compound  case  method  remark  result
low-density a-InGaZnO$_4$ model with ρ = 4.75 g·cm⁻³  O atom (bonded to 1 Ga and 2 Zn; 3.24 Å from the defect) at an O vacancy (charge +2; the missing O was bonded to 1 In, 1 Ga and 1 Zn; nearest metals Zn at 2.0 Å, In at 2.3 Å, Ga at 2.9 Å, Zn at 3.2 Å and Ga at 3.3 Å)  HSE06 on r2SCAN geometries  such values missed their lab check; a learned potential made the glass  NQCC C_Q for ¹⁷O 4.57 MHz
non-crystalline In–Ga–Zn oxide with [In]:[Ga]:[Zn] = 1:2:1  O atom (bonded to 1 In, 1 Ga and 1 Zn; 3.01 Å from the defect) at an O vacancy (charge 0; the missing O was bonded to 2 Ga and 1 Zn; nearest metals Ga at 1.5 Å, Ga at 1.6 Å, Zn at 2.1 Å, Zn at 3.4 Å and Ga at 3.5 Å)  r2SCAN  such values missed their lab check; a learned potential made the glass  NQCC C_Q for ¹⁷O -3.99 MHz; quadrupolar asymmetry parameter η$_Q$ 0.87
non-crystalline In–Ga–Zn oxide with [In]:[Ga]:[Zn] = 4:2:3  O atom (bonded to 2 In, 1 Ga and 1 Zn; 2.53 Å from the defect) at interstitial H (charge -1; as H on metal; nearest metals Zn at 1.7 Å, In at 2.0 Å, Ga at 2.5 Å, Zn at 3.0 Å and In at 3.1 Å)  HSE06 on r2SCAN geometries  such values missed their lab check; a learned potential made the glass; usually not the lowest form at this charge; includes a lasting rearrangement of the glass  NQCC C_Q for ¹⁷O 3.25 MHz
non-crystalline In–Ga–Zn oxide with [In]:[Ga]:[Zn] = 2:1:1  O atom (bonded to 2 In, 1 Ga and 1 Zn at 1.88 to 2.39 Å), defect-free, quenched sample 6  LAK on r2SCAN geometries  such values missed their lab check; a learned potential made the glass  NQCC C_Q for ¹⁷O -2.97 MHz
non-crystalline In–Ga–Zn oxide with [In]:[Ga]:[Zn] = 4:1:1  O atom (bonded to 3 In and 1 Zn; 3.67 Å from the defect) at interstitial H (charge -1; as a hydroxyl; nearest metals In at 2.4 Å, Zn at 2.6 Å, In at 2.8 Å, In at 2.8 Å and In at 3.1 Å)  HSE06 on r2SCAN geometries  such values missed their lab check; a learned potential made the glass; metals trap two of the electrons, and in HSE06 such forms are almost never as stable as charge +1; includes a lasting rearrangement of the glass  NQCC C_Q for ¹⁷O 4.19 MHz
non-crystalline In–Ga–Zn oxide with [In]:[Ga]:[Zn] = 1:3:2  O atom (bonded to 1 In, 1 Ga and 1 Zn; 3.86 Å from the defect) at interstitial H (charge +1; as a hydroxyl; nearest metals Zn at 2.4 Å, In at 2.4 Å, Zn at 2.5 Å, Zn at 2.7 Å and Zn at 2.7 Å)  HSE06 on r2SCAN geometries  such values missed their lab check; a learned potential made the glass  NQCC C_Q for ¹⁷O 5.62 MHz
amorphous In-Ga oxide (In:Ga = 3:1)  O atom (bonded to 2 In and 1 Ga at 1.94 to 2.12 Å), defect-free, quenched sample 4  HSE06 on r2SCAN geometries  such values missed their lab check; a learned potential made the glass  NQCC C_Q for ¹⁷O 5.02 MHz
non-crystalline In–Ga–Zn oxide with [In]:[Ga]:[Zn] = 2:2:1  O atom (bonded to 2 In, 1 Ga and 1 Zn; 2.51 Å from the defect) at interstitial H (charge -1; as H on metal; nearest metals In at 1.9 Å, In at 2.0 Å, Ga at 2.8 Å, Ga at 3.0 Å and In at 3.3 Å)  HSE06 on r2SCAN geometries  such values missed their lab check; a learned potential made the glass; usually not the lowest form at this charge  NQCC C_Q for ¹⁷O 2.51 MHz